DFT results

Rh-Pt compound RhPt3 (P4/mmm, #123) by RPA@r²SCAN => enthalpy of formation -0.01 eV/atom